Computed values

Co at the Σ3 (112)[1-10] symmetric tilt grain boundary in fcc Rh, substituting for Rh, 2.83 solute atoms per nm² | PBEsol | Co dopant magnetic moment: 1.60 Bohr magnetons